DFT results

Compound, Space group, System, Functional, Remark, Result
InAl4SbAs4, R3m, -0.5% biaxial strain in the (11-20) plane, r2SCAN meta-GGA, -, lowest optical phonon at the zone centre (negative if imaginary) 39.61 cm⁻¹
Cu2HgSiSe4, I-42m, "-4.5% biaxial strain in the (001) plane, other dimensions held", SCAN, -, theoretical band gap 0.59 eV
BaLaZn2Si2, P-3m1, -, AM05, -, density of states within about 0.2 eV of the Fermi level 0.615 states/eV per atom
Be2Hg2STe3, Pmm2, -1% biaxial strain in the (001) plane, DFT (PBEsol), without LO-TO splitting, top optical phonon 493 cm-1